First-principles data

When NbTiC in No. 160 is calculated with PBEsol, the electronic DOS in a window of about ±0.2 eV centered on the Fermi energy is 0.730 states/eV per atom, the mean magnitude of the group velocity on the Fermi surface is 3.338 10⁵ m/s, the Voigt–Reuss–Hill shear modulus is 32.08 GPa, the Hill-averaged Young's modulus is 90.94 GPa, the C11 is 328.8 GPa and the C12 is 135.4 GPa. We ran RPBE on NbTiHf2N4 in No. 119 and found that its electronic DOS in a window of about ±0.2 eV centered on the Fermi energy is 0.446 states/eV per atom.